DFT results

formula & case & theory & remark & result \\
\hline
amorphous InGaZnO4 (cooled at 270 K/ps) & O atom (bonded to 2 In and 1 Ga; 3.80 Å from the defect) at interstitial H (charge -1; as a hydroxyl; nearest metals Ga at 2.4 Å, In at 2.6 Å, In at 2.6 Å, Zn at 3.0 Å and Ga at 3.2 Å) & DFT-r2SCAN & not checked against measurements; a learned potential made the glass; it may ionize in a larger cell; metals trap two of the electrons, and in HSE06 such forms are almost never as stable as charge +1; includes a lasting rearrangement of the glass; without the cell's charged background, about 0.2 eV higher per unit of positive charge; with the core hole its sign may differ & O 1s binding energy shift in the initial-state approximation, relative to the O mean in the pristine film -0.23 eV; initial-state ΔBE(O 1s) vs. the same atom without the defect 0.19 eV \\
amorphous InZnO_x (In/Zn = 1/3) & O atom (bonded to 1 In and 3 Zn; 3.16 Å from the defect) at an O vacancy holding one H (charge -1; as H on metal; the missing O was bonded to 1 In and 3 Zn; nearest metals Zn at 1.5 Å, Zn at 1.7 Å, Zn at 1.8 Å, Zn at 2.6 Å and Zn at 2.9 Å) & DFT-r2SCAN & not checked against measurements; a learned potential made the glass; metals trap two of the electrons, and in HSE06 such forms are almost never as stable as charge +1; without the cell's charged background, about 0.2 eV higher per unit of positive charge; with the core hole its sign may differ & O 1s binding energy shift in the initial-state approximation, relative to the O mean in the pristine film -0.18 eV; initial-state ΔBE(O 1s) vs. the same atom without the defect 0.24 eV \\
amorphous multicomponent oxide with In, Ga and Zn cations in a mole ratio of 3:1:1 & O atom (bonded to 1 In, 1 Ga and 1 Zn; 2.38 Å from the defect) at an O vacancy holding two H (charge 0; as two H on metals; the missing O was bonded to 1 In and 3 Zn; nearest metals Zn at 1.9 Å, Zn at 2.1 Å, In at 2.1 Å, Zn at 2.8 Å and Zn at 3.3 Å) & DFT-r2SCAN & not checked against measurements; a learned potential made the glass; with the core hole its sign may differ & O 1s binding energy shift in the initial-state approximation, relative to the O mean in the pristine film 0.07 eV; initial-state ΔBE(O 1s) vs. the same atom without the defect -0.15 eV \\
amorphous multicomponent oxide with In, Ga and Zn cations in a mole ratio of 1:2:1 & O atom (neighbours Ga at 1.81 Å (which has 4 O), Ga at 1.92 Å (5 O), In at 2.19 Å (6 O); 1.67 Å from the defect) at an O vacancy (charge +2; the missing O was bonded to 3 Ga; nearest metals Ga at 2.0 Å, Ga at 2.1 Å, Ga at 2.2 Å, Zn at 2.7 Å and Zn at 3.1 Å) & DFT-r2SCAN & not checked against measurements; a learned potential made the glass; without the cell's charged background, about 0.2 eV higher per unit of positive charge; with the core hole its sign may differ & O 1s binding energy shift in the initial-state approximation, relative to the O mean in the pristine film 0.27 eV; initial-state ΔBE(O 1s) vs. the same atom without the defect 0.52 eV \\
amorphous In-Ga-Zn oxide (In:Ga:Zn = 1:3:2) & O atom (bonded to 2 In and 1 Ga; 3.45 Å from the defect) at an O vacancy holding two H (charge +2; as one H on metal and a hydroxyl; the missing O was bonded to 2 In, 1 Ga and 1 Zn; nearest metals Ga at 1.7 Å, In at 2.2 Å, Zn at 2.6 Å, In at 2.7 Å and Ga at 3.7 Å) & DFT-r2SCAN & not checked against measurements; a learned potential made the glass; without the cell's charged background, about 0.2 eV higher per unit of positive charge; with the core hole its sign may differ & O 1s binding energy shift in the initial-state approximation, relative to the O mean in the pristine film 0.02 eV; initial-state ΔBE(O 1s) vs. the same atom without the defect 0.04 eV \\
amorphous multicomponent oxide with In, Ga and Zn cations in a mole ratio of 4:1:1 & O atom (bonded to 3 In; 3.99 Å from the defect) at interstitial H (charge +1; as a hydroxyl; nearest metals In at 2.3 Å, In at 2.6 Å, Zn at 2.6 Å, In at 2.6 Å and In at 2.8 Å) & DFT-r2SCAN & not checked against measurements; a learned potential made the glass; without the cell's charged background, about 0.2 eV higher per unit of positive charge; with the core hole its sign may differ & O 1s binding energy shift in the initial-state approximation, relative to the O mean in the pristine film -0.04 eV; initial-state ΔBE(O 1s) vs. the same atom without the defect 0.15 eV \\
amorphous In-Ga-Zn oxide (In:Ga:Zn = 2:1:1) & O atom (bonded to 1 In, 1 Ga and 1 Zn; 3.01 Å from the defect) at an O vacancy holding one H (charge -1; as H on metal; the missing O was bonded to 1 Ga and 2 Zn; nearest metals Zn at 1.6 Å, Ga at 1.6 Å, Zn at 2.2 Å, Zn at 2.6 Å and In at 3.3 Å) & DFT-r2SCAN & not checked against measurements; a learned potential made the glass; the structure isn't a minimum in HSE06; it may ionize in a larger cell; metals trap two of the electrons, and in HSE06 such forms are almost never as stable as charge +1; without the cell's charged background, about 0.2 eV higher per unit of positive charge; with the core hole its sign may differ & O 1s binding energy shift in the initial-state approximation, relative to the O mean in the pristine film -0.32 eV; initial-state ΔBE(O 1s) vs. the same atom without the defect -0.05 eV \\
amorphous multicomponent oxide with In, Ga and Zn cations in a mole ratio of 1:1:4 & O atom (bonded to 1 In and 3 Zn; 2.79 Å from the defect) at an O vacancy holding one H (charge -1; as H on metal; the missing O was bonded to 1 In, 1 Ga and 1 Zn; nearest metals Ga at 2.0 Å, In at 2.1 Å, Zn at 2.4 Å, In at 3.2 Å and Zn at 3.5 Å) & DFT-r2SCAN & not checked against measurements; a learned potential made the glass; it may ionize in a larger cell; metals trap two of the electrons, and in HSE06 such forms are almost never as stable as charge +1; without the cell's charged background, about 0.2 eV higher per unit of positive charge; with the core hole its sign may differ & O 1s binding energy shift in the initial-state approximation, relative to the O mean in the pristine film 0.18 eV; initial-state ΔBE(O 1s) vs. the same atom without the defect -0.06 eV \\
amorphous In-Ga-Zn oxide (In:Ga:Zn = 2:2:1) & O atom (bonded to 4 In; 3.72 Å from the defect) at interstitial H (charge -1; as a hydroxyl; nearest metals Zn at 2.5 Å, In at 2.7 Å, In at 2.8 Å, Ga at 2.9 Å and Zn at 2.9 Å) & DFT-r2SCAN & not checked against measurements; a learned potential made the glass; it may ionize in a larger cell; metals trap two of the electrons, and in HSE06 such forms are almost never as stable as charge +1; includes a lasting rearrangement of the glass; without the cell's charged background, about 0.2 eV higher per unit of positive charge; with the core hole its sign may differ & O 1s binding energy shift in the initial-state approximation, relative to the O mean in the pristine film 0.35 eV; initial-state ΔBE(O 1s) vs. the same atom without the defect -0.31 eV \\
amorphous InGaO_x (In/Ga = 1/2) & O atom (bonded to 1 In and 2 Ga; 2.34 Å from the defect) at interstitial H (charge -1; as H on metal; nearest metals In at 1.8 Å, Ga at 1.9 Å, Ga at 3.2 Å, In at 3.3 Å and Ga at 3.7 Å) & DFT-r2SCAN & not checked against measurements; a learned potential made the glass; usually not the lowest form at this charge; without the cell's charged background, about 0.2 eV higher per unit of positive charge; with the core hole its sign may differ & O 1s binding energy shift in the initial-state approximation, relative to the O mean in the pristine film -0.33 eV; initial-state ΔBE(O 1s) vs. the same atom without the defect -0.24 eV \\
amorphous In-Ga oxide (In:Ga = 1:1) & O atom (bonded to 3 Ga; 3.28 Å from the defect) at interstitial H (charge -1; as a hydroxyl; nearest metals In at 2.4 Å, Ga at 2.5 Å, In at 2.5 Å, In at 2.7 Å and Ga at 3.0 Å) & DFT-r2SCAN & not checked against measurements; a learned potential made the glass; metals trap two of the electrons, and in HSE06 such forms are almost never as stable as charge +1; includes a lasting rearrangement of the glass; without the cell's charged background, about 0.2 eV higher per unit of positive charge; with the core hole its sign may differ & O 1s binding energy shift in the initial-state approximation, relative to the O mean in the pristine film 0.65 eV; initial-state ΔBE(O 1s) vs. the same atom without the defect -0.20 eV \\
amorphous Ga-Zn oxide (Ga:Zn = 2:1) & O atom (neighbours Ga at 1.80 Å (which has 4 O), Zn at 1.88 Å (4 O), Ga at 2.02 Å (5 O)), defect-free, quenched sample 1 & DFT-r2SCAN & not checked against measurements; a learned potential made the glass & O 1s binding energy shift in the initial-state approximation, relative to the O mean in the pristine film -0.05 eV \\
amorphous multicomponent oxide with In, Ga and Zn cations in a mole ratio of 4:2:3 & O atom (bonded to 2 In and 2 Ga; to 2 In, 2 Ga and 1 Zn without the defect; 3.65 Å from the defect) at interstitial H (charge +1; as a hydroxyl; nearest metals Zn at 2.4 Å, Zn at 2.5 Å, Ga at 2.6 Å, In at 2.7 Å and In at 2.8 Å) & DFT-r2SCAN & not checked against measurements; a learned potential made the glass; without the cell's charged background, about 0.2 eV higher per unit of positive charge; with the core hole its sign may differ & O 1s binding energy shift in the initial-state approximation, relative to the O mean in the pristine film -0.17 eV; initial-state ΔBE(O 1s) vs. the same atom without the defect 0.04 eV \\
amorphous multicomponent oxide with In, Ga and Zn cations in a mole ratio of 1:4:1 & O atom (neighbours Zn at 1.84 Å (which has 4 O), Ga at 1.92 Å (5 O), Ga at 1.93 Å (5 O); 2.4 Å from the defect) at interstitial H (charge -1; as H on metal; nearest metals Ga at 1.6 Å, Ga at 2.5 Å, In at 2.7 Å, Ga at 2.9 Å and Ga at 3.4 Å) & DFT-r2SCAN & not checked against measurements; a learned potential made the glass; usually not the lowest form at this charge; without the cell's charged background, about 0.2 eV higher per unit of positive charge; with the core hole its sign may differ & O 1s binding energy shift in the initial-state approximation, relative to the O mean in the pristine film -0.68 eV; initial-state ΔBE(O 1s) vs. the same atom without the defect -0.88 eV \\
amorphous multicomponent oxide with In, Ga and Zn cations in a mole ratio of 10:1:1 & O atom (bonded to 3 In; 3.07 Å from the defect) at an O vacancy (charge 0; the missing O was bonded to 2 In and 1 Ga; nearest metals Ga at 1.8 Å, In at 2.1 Å, In at 2.6 Å, In at 3.1 Å and In at 3.2 Å) & DFT-r2SCAN & not checked against measurements; a learned potential made the glass; it may ionize in a larger cell; with the core hole its sign may differ & O 1s binding energy shift in the initial-state approximation, relative to the O mean in the pristine film 0.21 eV; initial-state ΔBE(O 1s) vs. the same atom without the defect 0.19 eV \\
Ga2O3 (amorphous) & O atom (bonded to 3 Ga; 2.78 Å from the defect) at an O vacancy holding one H (charge -1; as H on metal; the missing O was bonded to 4 Ga; nearest metals Ga at 1.9 Å, Ga at 2.1 Å, Ga at 2.2 Å, Ga at 2.3 Å and Ga at 3.2 Å) & DFT-r2SCAN & not checked against measurements; a learned potential made the glass; metals trap two of the electrons, and in HSE06 such forms are almost never as stable as charge +1; without the cell's charged background, about 0.2 eV higher per unit of positive charge; with the core hole its sign may differ & O 1s binding energy shift in the initial-state approximation, relative to the O mean in the pristine film 0.14 eV; initial-state ΔBE(O 1s) vs. the same atom without the defect 0.21 eV \\
amorphous multicomponent oxide with In, Ga and Zn cations in a mole ratio of 3:1:2 & O atom (bonded to 2 In, 1 Ga and 1 Zn; 3.76 Å from the defect) at interstitial H (charge +1; as a hydroxyl; nearest metals In at 2.4 Å, In at 2.6 Å, In at 2.8 Å, In at 2.9 Å and In at 3.4 Å) & DFT-r2SCAN & not checked against measurements; a learned potential made the glass; without the cell's charged background, about 0.2 eV higher per unit of positive charge; with the core hole its sign may differ & O 1s binding energy shift in the initial-state approximation, relative to the O mean in the pristine film 0.36 eV; initial-state ΔBE(O 1s) vs. the same atom without the defect -0.03 eV \\
amorphous multicomponent oxide with In, Ga and Zn cations in a mole ratio of 5:1:6 & O atom (bonded to 3 In; to 2 In and 2 Zn without the defect; 3.49 Å from the defect) at interstitial H (charge -1; as a hydroxyl; nearest metals Zn at 2.3 Å, Zn at 2.3 Å, Zn at 2.5 Å, In at 2.6 Å and Ga at 2.7 Å) & DFT-r2SCAN & not checked against measurements; a learned potential made the glass; it may ionize in a larger cell; metals trap two of the electrons, and in HSE06 such forms are almost never as stable as charge +1; includes a lasting rearrangement of the glass; without the cell's charged background, about 0.2 eV higher per unit of positive charge; with the core hole its sign may differ & O 1s binding energy shift in the initial-state approximation, relative to the O mean in the pristine film 0.06 eV; initial-state ΔBE(O 1s) vs. the same atom without the defect 0.20 eV \\
amorphous InZnO_x (In/Zn = 1/1) & O atom (bonded to 3 In and 1 Zn; 2.69 Å from the defect) at interstitial H (charge +1; as a hydroxyl; nearest metals In at 2.5 Å, In at 2.7 Å, In at 2.7 Å, Zn at 2.8 Å and Zn at 2.9 Å) & DFT-r2SCAN & not checked against measurements; a learned potential made the glass; includes a lasting rearrangement of the glass; without the cell's charged background, about 0.2 eV higher per unit of positive charge; with the core hole its sign may differ & O 1s binding energy shift in the initial-state approximation, relative to the O mean in the pristine film -0.04 eV; initial-state ΔBE(O 1s) vs. the same atom without the defect 0.02 eV \\
amorphous GaZnO_x (Ga/Zn = 5/1) & O atom (bonded to 3 Ga; 3.90 Å from the defect) at interstitial H (charge +1; as a hydroxyl; nearest metals Ga at 2.5 Å, Zn at 2.6 Å, Ga at 2.8 Å, Ga at 3.4 Å and Zn at 3.5 Å) & DFT-r2SCAN & not checked against measurements; a learned potential made the glass; includes a lasting rearrangement of the glass; without the cell's charged background, about 0.2 eV higher per unit of positive charge; with the core hole its sign may differ & O 1s binding energy shift in the initial-state approximation, relative to the O mean in the pristine film -0.18 eV; initial-state ΔBE(O 1s) vs. the same atom without the defect 0.05 eV \\
amorphous In-Ga-Zn oxide (In:Ga:Zn = 2:3:1) & O atom (bonded to 3 Ga; 3.87 Å from the defect) at interstitial H (charge +1; as a hydroxyl; nearest metals Ga at 2.4 Å, Ga at 2.7 Å, In at 2.7 Å, Zn at 2.8 Å and Ga at 2.9 Å) & DFT-r2SCAN & not checked against measurements; a learned potential made the glass; without the cell's charged background, about 0.2 eV higher per unit of positive charge; with the core hole its sign may differ & O 1s binding energy shift in the initial-state approximation, relative to the O mean in the pristine film -0.40 eV; initial-state ΔBE(O 1s) vs. the same atom without the defect 0.16 eV \\
amorphous In-Ga-Zn oxide (In:Ga:Zn = 1:1:2) & O atom (bonded to 2 In and 1 Zn; 2.68 Å from the defect) at interstitial H (charge +1; as a hydroxyl; nearest metals Zn at 2.2 Å, Zn at 2.5 Å, Zn at 2.5 Å, In at 2.7 Å and Zn at 3.1 Å) & DFT-r2SCAN & not checked against measurements; a learned potential made the glass; without the cell's charged background, about 0.2 eV higher per unit of positive charge; with the core hole its sign may differ & O 1s binding energy shift in the initial-state approximation, relative to the O mean in the pristine film -0.52 eV; initial-state ΔBE(O 1s) vs. the same atom without the defect 0.10 eV \\
amorphous In2O3 & O atom (bonded to 4 In; 2.82 Å from the defect) at interstitial H (charge -1; as H on metal; nearest metals In at 1.8 Å, In at 1.9 Å, In at 3.2 Å, In at 3.3 Å and In at 3.4 Å) & DFT-r2SCAN & not checked against measurements; a learned potential made the glass; usually not the lowest form at this charge; includes a lasting rearrangement of the glass; without the cell's charged background, about 0.2 eV higher per unit of positive charge; with the core hole its sign may differ & O 1s binding energy shift in the initial-state approximation, relative to the O mean in the pristine film 0.42 eV; initial-state ΔBE(O 1s) vs. the same atom without the defect 0.01 eV \\
amorphous multicomponent oxide with In, Ga and Zn cations in a mole ratio of 5:1:3 & O atom (bonded to 4 In; 2.65 Å from the defect) at interstitial H (charge +1; as a hydroxyl; nearest metals In at 2.5 Å, In at 2.5 Å, In at 3.0 Å, In at 3.0 Å and In at 3.0 Å) & DFT-r2SCAN & not checked against measurements; a learned potential made the glass; without the cell's charged background, about 0.2 eV higher per unit of positive charge; with the core hole its sign may differ & O 1s binding energy shift in the initial-state approximation, relative to the O mean in the pristine film 0.01 eV; initial-state ΔBE(O 1s) vs. the same atom without the defect -0.05 eV \\